Simulation summary

r²SCAN run on Sc3Hf2ZrNi6 (C2/m, #12) (remark: doubtful: the cell and its end members may not have kept one structure) finished: energy of mixing from ScZrNi2 and ScHfNi2 in the P4/mmm structure = 0.105 meV/atom